[rev-vdW-DF2] SiH₂I₂ on the Ni/Si-terminated NiSi(010) surface (b < a < c setting) (remark: an adsorbate has partly split; some starts fell apart, so it may be short-lived): ZPE change on adsorption = 0 eV, net Bader charge of the adsorbate = -0.50 e, change in work function due to adsorption of one adsorbate per 1.16 nm² = -0.22 eV, highest unscaled harmonic adsorbate frequency ω_max = 2174 cm⁻¹
[rev-vdW-DF2] CH3CH2CH2N(CH3)CH3 adsorbed on Al/Cu-terminated θ-CuAl2(101): ZPE change on adsorption = 0.05 eV, net Bader charge of the adsorbate = -0.14 e, change in work function due to adsorption of one adsorbate per 1.41 nm² = -0.95 eV, highest unscaled harmonic adsorbate frequency ω_max = 3042 cm⁻¹
[rev-vdW-DF2] Al(EtCp)Cl2 adsorbed on Al-terminated NiAl(100) (remark: an adsorbate's ring lies on the surface, and has nearly left its metal): ZPE change on adsorption = -0.08 eV, net Bader charge of the adsorbate = -2.74 e, change in work function due to adsorption of one adsorbate per 1.49 nm² = -0.02 eV, highest unscaled harmonic adsorbate frequency ω_max = 3072 cm⁻¹